{"compound": "low-density a-InGaZnO4 model with ρ = 5.53 g·cm⁻³", "system": "Ga atom (bonded to 4 O; 3.13 Å from the defect) at an O vacancy holding two H (charge 0; as two H on metals; the missing O was bonded to 3 In and 1 Ga; nearest metals Ga at 1.9 Å, In at 2.3 Å, In at 2.4 Å, In at 2.8 Å and In at 3.6 Å)", "method": "r²SCAN", "remark": "such values missed their lab check; a learned potential made the glass; includes a lasting rearrangement of the glass", "⁷¹Ga quadrupolar coupling constant C_Q [MHz]": -14.2, "EFG tensor asymmetry": 0.72}